Simulation summary

melt-quenched amorphous InGaZnO4 (quench rate 3 K/ps), O atom (neighbours Zn at 1.91 Å (which has 4 O), Zn at 1.93 Å (5 O), In at 2.10 Å (5 O); 3.64 Å from the defect) at an O vacancy holding one H (charge +1; as H on metal; the missing O was bonded to 2 In, 1 Ga and 1 Zn; nearest metals In at 2.1 Å, Zn at 2.2 Å, Ga at 2.2 Å, In at 2.8 Å and Ga at 3.3 Å) by LAK ΔSCF on r²SCAN geometries (remark: not checked against measurements; a learned potential made the glass; includes a lasting rearrangement of the glass; without the cell's charged background, about 0.2 eV higher per unit of positive charge) => O 1s core-level binding energy shift relative to the O average in the defect-free film -1.21 eV